Task: estimate the HSE06@PBE result for ordered SrSe0.5S0.5 (P4/mmm, #123).
Answer: calculated direct band gap 3.323 eV

Task: estimate the PBEsol result for the (0001) surface plane of SnO2 (P3121, #152) (6.3 Å thick layer).
Answer: nearest-neighbor distance averaged over all atoms 1.978 Å, slab thickness between the outermost nuclei 3.133 Å and minimum distance between any two atoms 1.929 Å

Task: estimate the r²SCAN+SOC result for a neutral Zr vacancy in HfZrCN (P4/mmm, #123) (pure-element reservoirs, 32-atom supercell) (remark: doubtful: it includes the strain energy of another functional's geometry).
Answer: E_f 6.07 eV

Task: estimate the LDA result for a Sc substitutional (11-fold site) in Ti (P6/mmm, #191) (x_Sc = 5.56%).
Answer: density of states within about 0.4 eV of the Fermi energy 1.113 states/eV per atom

Task: estimate the PBE result for SrAu2O4 (I41/a) (remark: doubtful).
Answer: E_f -1.13 eV/atom

Task: estimate the r2SCAN result for Cd substituting for Al in ScAl (R-3m) (under +4.5% of biaxial strain in the (111) plane, 1 in 16).
Answer: ΔE_sub 0.14 eV

Q: What does PBEsol+D3(BJ) give for the (11-20) surface plane of Ga2NP (P3m1, #156) (7.0 Å thick layer)?
A: The calculated bandgap energy is 1.12 eV.

Q: What does PBE give for a thin (100)-oriented layer of PdSn (~9 Å thick, outermost Sn replaced by Bi)?
A: The nearest-neighbor distance averaged over all atoms is 2.717 Å, the thickness between the outermost atoms is 8.656 Å and the nearest-neighbor distance between a substituted site and the rest of the film is 2.809 Å.

Q: What does r2SCAN give for the (10-10) surface plane of NiAs-type TiS (8.5 Å thick layer)?
A: The WF is 3.89 eV.

Q: What does PBE give for TiIrO4 (Cmmm, #65) (remark: doubtful: it includes the strain energy of another functional's geometry)?
A: The E_f is -1.84 eV/atom.

Task: estimate the r2SCAN result for a neutral native Mg interstitial in La2MgIn9 (P-3m1, #164) (supercell of 36 atoms).
Answer: greatest distance moved by any host atom 0.489 Å

Task: estimate the HSE06+D3(BJ) result for an ultrathin sheet of AsI3 (P-31m, #162) (2-layer slab).
Answer: ionization potential 6.61 eV

Q: What does HSE06 give for GeSiO4 (C2)?
A: The calculated bandgap energy is 6.01 eV.

Task: estimate the LDA result for the (110) surface of TiCu (P4/mmm) (3.7 Å film).
Answer: specific surface energy 2.03 J/m²

Task: estimate the HSE06@PBE result for an ultrathin sheet of ordered InTe0.5Se0.5 (Cm, #8) (1-layer).
Answer: electron affinity χ 3.96 eV

Q: What does r²SCAN+D3(BJ) give for 1T'-MoTe2?
A: The density of states within about 0.4 eV of the Fermi energy is 0.295 states/eV per atom.

Q: What does PBEsol+D3 give for the (010) surface plane of orthorhombic ZnGeN2 (9.6 Å thick layer)?
A: The electron affinity χ is 4.44 eV.

Task: estimate the PBE result for a neutral In-on-As antisite (site 4 of 4) in In6PAs4Sb (Pm) (24-atom cell).
Answer: calculated HOMO-LUMO gap 0.000 eV

Q: What does r2SCAN give for the (0001) surface of hcp Ru (P63/mmc) (4.2 Å film) (remark: doubtful: it includes the strain energy of another functional's geometry)?
A: The specific surface energy is 2.69 J/m².

Task: estimate the PBE result for a neutral Sr vacancy in Sr2NCl (R-3m, #166) (biaxial ε∥ = +1% on (0001), 28 atoms/cell).
Answer: net spin magnetization integrated over the cell 2 μB and largest local spin magnetic moment μ_spin 0.490 μB

Q: What does PBE give for ordered Na0.5Li0.5Ta0.5Nb0.5O3 (R3, #146)?
A: The calculated maximum bandgap in the neighbourhood of the Fermi energy is 4.262 eV and the calculated HOMO-LUMO gap is 4.262 eV.

Task: estimate the PBE+D3(BJ) result for the (10-10) surface plane of SiC (P63/mmc, #194) (12.5 Å thick layer) (remark: doubtful: it includes the strain energy of another functional's geometry).
Answer: specific surface energy 3.69 J/m²
Experimentally, SiC (hexagonal, P63mc) has a mean surface energy of 3 J/m².

Q: What does HSE06@PBE give for the (110) surface of SiO2 (C2221) (4.4 Å film)?
A: The calculated bandgap energy is 7.47 eV.
In the lab, bulk SiO2 (amorphous, fused silica) shows a band gap of 8.9 eV.

Task: estimate the PBEsol result for substitutional Ge on the Sn site in MgZnSnO4 (Imma, #74) (1 of 4 replaced).
Answer: a 6.020 Å, b-axis length 6.060 Å, c-axis lattice parameter 8.546 Å, average bond length at the dopant site (4 nearest neighbors) 1.802 Å and change in average atomic volume -2.572 %

Task: estimate the PBE+D3(BJ) result for a neutral Se vacancy (site 2 of 3) in ordered PtS0.75Se0.75Te0.5 (Pm, #6) (supercell of 24 atoms).
Answer: density of states within about 0.4 eV of the Fermi energy 0.317 states/eV per atom

Q: What does PBEsol give for the (001) surface plane of rocksalt NaH (16.8 Å thick layer)?
A: The ionization potential is 4.14 eV.

Q: What does r²SCAN+rVV10 give for ordered Ga0.6Al0.4N (Cm, #8)?
A: The electron effective mass is 0.23 mₑ.

Q: What does PBE give for a neutral Hf vacancy in a sheet of Hf2TiS6 (supercell of 36 atoms) (remark: doubtful: the moment doesn't fit the electron count, so bands are partly filled on this k-mesh)?
A: The net spin magnetization integrated over the cell is 1.523 μB and the largest local spin magnetic moment μ_spin is 0.285 μB.

Task: estimate the r2SCAN result for the (11-20) surface plane of LaNiSnH2 (P63/mmc, #194) (4.4 Å thick layer).
Answer: calculated bandgap energy 0.00 eV

Task: estimate the PBEsol result for BaNiS2 (P4/nmm, #129).
Answer: density of states within about 0.2 eV of the Fermi energy 0.462 states/eV per atom

Q: What does PET-OMAD-S (machine-learned potential) give for the (100) surface plane of Ti4CN (I-4m2, #119) (8.3 Å thick layer)?
A: The specific surface energy is 1.94 J/m².

Task: estimate the r²SCAN+D3(BJ)-ATM result for a neutral Hf vacancy in Hf2ZrSe6 (R-3, #148) (pure-element reservoirs, 36-atom supercell) (remark: doubtful: it includes the strain energy of another functional's geometry).
Answer: E_f 7.90 eV